First-principles data

formula	symmetry	system	method	incompressibility [GPa]
CoRuAl	P3m1	on the lattice of CoAgAl	GGA-PBEsol	112
rhombohedral TaS2	R3m	at 6 GPa	HSE06+D3(BJ)	103
orthorhombic PbSn2HgS4	Cmmm	-	PET-MAD-S 1.6 (machine-learned potential)	59
tetragonal ScRh5Sb	P4/mmm	-	PET-MAD-S 1.6 (machine-learned potential)	169